First-principles data

RuCuAl4 (R-3m), neutral Ru vacancy, 24-atom cell by DFT-r2SCAN -> mean radial shift ⟨Δr⟩ of the defect's first neighbours (negative if inward) 0.030 Å, maximum host-atom displacement 0.035 Å
CHf2N (No. 166), Va_C^{×} center, calculated in a cell of 32 atoms by DFT-PBEsol -> mean radial shift ⟨Δr⟩ of the defect's first neighbours (negative if inward) 0.058 Å, maximum host-atom displacement 0.064 Å
Sn2GeSi3N8 (C2), neutral Ge-on-Si antisite (site 1 of 2), 28-atom cell by DFT-PBE -> mean radial shift ⟨Δr⟩ of the defect's first neighbours (negative if inward) 0.097 Å, maximum host-atom displacement 0.110 Å
AgCrS2 (silver chromium disulfide) (No. 160), Va_S^{×} center (6-fold site), calculated in a cell of 28 atoms by DFT-PBEsol -> mean radial shift ⟨Δr⟩ of the defect's first neighbours (negative if inward) -0.193 Å, maximum host-atom displacement 0.448 Å
Al12Hf3Sc (No. 99), Va_Al^{×} center (site 1 of 8), calculated in a cell of 32 atoms by DFT-PBE -> mean radial shift ⟨Δr⟩ of the defect's first neighbours (negative if inward) -0.024 Å, maximum host-atom displacement 0.106 Å
2H-copper gallium oxide, Va_Ga^{×} center, biaxial ε∥ = -1% on (0001), 32 atoms/cell by DFT-PBE -> mean radial shift ⟨Δr⟩ of the defect's first neighbours (negative if inward) 0.120 Å, maximum host-atom displacement 0.142 Å
Y2O3 (yttrium oxide) (No. 167), Va_O^{×} center, calculated in a cell of 30 atoms by DFT-PBE -> mean radial shift ⟨Δr⟩ of the defect's first neighbours (negative if inward) 0.056 Å, maximum host-atom displacement 0.093 Å
CdMg2O4Zn (No. 156), Va_Zn^{×} center, calculated in a cell of 32 atoms by DFT (LDA) -> mean radial shift ⟨Δr⟩ of the defect's first neighbours (negative if inward) 0.233 Å, maximum host-atom displacement 0.388 Å
α-cristobalite-like CO2 (P41212), neutral C vacancy, 24-atom cell by DFT-PBE -> mean radial shift ⟨Δr⟩ of the defect's first neighbours (negative if inward) 0.129 Å, maximum host-atom displacement 0.176 Å
CuPt-ordered GaInSb2 (No. 160), Va_Sb^{×} center (next to 1 Ga and 3 In), calculated in a cell of 28 atoms by DFT-PBEsol -> mean radial shift ⟨Δr⟩ of the defect's first neighbours (negative if inward) -0.345 Å, maximum host-atom displacement 0.658 Å
AlCu2InO4 (No. 166), Al_In^{×} center, calculated in a cell of 32 atoms by DFT-PBEsol -> mean radial shift ⟨Δr⟩ of the defect's first neighbours (negative if inward) -0.193 Å, maximum host-atom displacement 0.194 Å
AlGaS6Sc2 (No. 146), Va_S^{×} center (site 2 of 2), calculated in a cell of 30 atoms by DFT-PBEsol -> mean radial shift ⟨Δr⟩ of the defect's first neighbours (negative if inward) -0.102 Å, maximum host-atom displacement 0.948 Å
Mg3Zn2O5 (R-3m), neutral O vacancy (next to 3 Mg and 3 Zn), 40-atom cell by DFT-PBEsol -> mean radial shift ⟨Δr⟩ of the defect's first neighbours (negative if inward) -0.036 Å, maximum host-atom displacement 0.122 Å
Au2IS3 (No. 166), Va_I^{×} center, calculated in a cell of 24 atoms by DFT-PBEsol -> mean radial shift ⟨Δr⟩ of the defect's first neighbours (negative if inward) -0.006 Å, maximum host-atom displacement 0.037 Å
AlSb (aluminum antimonide), Sb_Al^{×} center, calculated in a cell of 32 atoms by DFT-PBE -> mean radial shift ⟨Δr⟩ of the defect's first neighbours (negative if inward) 0.267 Å, maximum host-atom displacement 0.267 Å
Ge9Si5 (No. 8), Si_Ge^{×} center (site 7 of 9), calculated in a cell of 42 atoms by DFT-PBEsol -> mean radial shift ⟨Δr⟩ of the defect's first neighbours (negative if inward) -0.035 Å, maximum host-atom displacement 0.036 Å
LiTi2O4 (I41/amd), neutral O vacancy, 28-atom cell by DFT-r2SCAN -> mean radial shift ⟨Δr⟩ of the defect's first neighbours (negative if inward) 0.048 Å, maximum host-atom displacement 0.161 Å
MoTe4W (No. 11), Va_W^{×} center, calculated in a cell of 24 atoms by PBE+D3(BJ) -> mean radial shift ⟨Δr⟩ of the defect's first neighbours (negative if inward) -0.005 Å, maximum host-atom displacement 0.441 Å
Cd2SeTe (No. 156), Se_Cd^{×} center (next to 1 Se and 3 Te), calculated in a cell of 36 atoms by DFT-PBE -> mean radial shift ⟨Δr⟩ of the defect's first neighbours (negative if inward) 0.087 Å, maximum host-atom displacement 0.159 Å
NbSe8TaW2 (No. 25), Va_Se^{×} center (site 4 of 4), calculated in a cell of 24 atoms by rev-vdW-DF2 -> mean radial shift ⟨Δr⟩ of the defect's first neighbours (negative if inward) -0.066 Å, maximum host-atom displacement 0.084 Å
hexagonal gallium phosphide, Va_Ga^{×} center, calculated in a cell of 36 atoms by DFT-PBE -> mean radial shift ⟨Δr⟩ of the defect's first neighbours (negative if inward) -0.102 Å, maximum host-atom displacement 0.129 Å
GeO4Si (No. 4), Va_O^{×} center (site 3 of 4), calculated in a cell of 24 atoms by DFT-PBEsol -> mean radial shift ⟨Δr⟩ of the defect's first neighbours (negative if inward) -0.305 Å
NbS3SeW (No. 156), W_Se^{×} center, calculated in a cell of 24 atoms by rev-vdW-DF2 -> mean radial shift ⟨Δr⟩ of the defect's first neighbours (negative if inward) -0.267 Å, maximum host-atom displacement 0.320 Å
ZnSiO3 (C2/m), neutral Si vacancy, 30-atom cell by DFT-PBEsol -> mean radial shift ⟨Δr⟩ of the defect's first neighbours (negative if inward) 0.166 Å, maximum host-atom displacement 0.611 Å
BiO6PbSb (No. 149), Va_O^{×} center, calculated in a cell of 27 atoms by DFT-r2SCAN -> mean radial shift ⟨Δr⟩ of the defect's first neighbours (negative if inward) 0.074 Å, maximum host-atom displacement 0.528 Å
Co3Si5Zn (No. 156), Co_Zn^{×} center, calculated in a cell of 36 atoms by DFT-PBE -> mean radial shift ⟨Δr⟩ of the defect's first neighbours (negative if inward) -0.059 Å, maximum host-atom displacement 0.138 Å
Sn2GeSi5 (Pmm2), neutral Si-on-Ge antisite, 32-atom cell by DFT-PBEsol -> mean radial shift ⟨Δr⟩ of the defect's first neighbours (negative if inward) -0.036 Å, maximum host-atom displacement 0.036 Å
InGaAl2O6 (R3), neutral Al-on-Ga antisite, 40-atom cell by DFT-PBEsol -> mean radial shift ⟨Δr⟩ of the defect's first neighbours (negative if inward) -0.052 Å, maximum host-atom displacement 0.063 Å
GeO8Sn3 (No. 71), Va_O^{×} center (site 2 of 3), calculated in a cell of 24 atoms by DFT (LDA) -> mean radial shift ⟨Δr⟩ of the defect's first neighbours (negative if inward) -0.154 Å, maximum host-atom displacement 0.544 Å
HfNbS4 (P-3m1), neutral S vacancy (next to 3 Hf), 24-atom cell by PBE+D3(BJ) -> mean radial shift ⟨Δr⟩ of the defect's first neighbours (negative if inward) 0.009 Å, maximum host-atom displacement 0.027 Å
Ni4GeSi3 (Pm), neutral Si-on-Ge antisite, 32-atom cell by DFT-PBE -> mean radial shift ⟨Δr⟩ of the defect's first neighbours (negative if inward) -0.045 Å, maximum host-atom displacement 0.064 Å
Cd5HgS6 (No. 6), Va_S^{×} center (site 4 of 6), calculated in a cell of 24 atoms by DFT-PBEsol -> mean radial shift ⟨Δr⟩ of the defect's first neighbours (negative if inward) -0.225 Å, maximum host-atom displacement 1.135 Å